DFT results

According to r2SCAN, intermetallic RhIrPd (Pmmn, no. 59) has a 400–700 nm absorption cross section per volume of a sphere in water in the small-particle limit of 7.5 μm²/μm³ and a 700–1350 nm absorption cross section per volume of a sphere in water in the small-particle limit of 1.5 μm²/μm³.
At the r2SCAN level, intermetallic Hf2NiAu3 (P4mm, no. 99) shows a 400–700 nm absorption cross section per volume of a sphere in water in the small-particle limit of 8.5 μm²/μm³ and a 700–1350 nm absorption cross section per volume of a sphere in water in the small-particle limit of 4.7 μm²/μm³.
At the r2SCAN level, ordered YSe0.5S0.5 (R3m, no. 160) shows a 400–700 nm absorption cross section per volume of a sphere in water in the small-particle limit of 34 μm²/μm³ and a 700–1350 nm absorption cross section per volume of a sphere in water in the small-particle limit of 5.8 μm²/μm³.
At the r2SCAN level, the iridium boride Ir3B2 (Fdd2, no. 43) shows a 400–700 nm absorption cross section per volume of a sphere in water in the small-particle limit of 14 μm²/μm³ and a 700–1350 nm absorption cross section per volume of a sphere in water in the small-particle limit of 4.7 μm²/μm³.
At the r2SCAN level, intermetallic Rh2PdSn4 (C2/m, no. 12) shows a 400–700 nm absorption cross section per volume of a sphere in water in the small-particle limit of 15 μm²/μm³ and a 700–1350 nm absorption cross section per volume of a sphere in water in the small-particle limit of 4.5 μm²/μm³.
According to r2SCAN, intermetallic Cu2AuZn3 (Cmmm, no. 65) has a 400–700 nm absorption cross section per volume of a sphere in water in the small-particle limit of 21 μm²/μm³ and a 700–1350 nm absorption cross section per volume of a sphere in water in the small-particle limit of 1.3 μm²/μm³.
According to r2SCAN, intermetallic Hf6TaIn5 (Cmmm, no. 65) has a 400–700 nm absorption cross section per volume of a sphere in water in the small-particle limit of 13 μm²/μm³ and a 700–1350 nm absorption cross section per volume of a sphere in water in the small-particle limit of 5.4 μm²/μm³.
At the r2SCAN+rVV10 level, NbTeSe4 (C2/c, no. 15) shows a 400–700 nm absorption cross section per volume of a sphere in water in the small-particle limit of 14 μm²/μm³ and a 700–1350 nm absorption cross section per volume of a sphere in water in the small-particle limit of 5.0 μm²/μm³.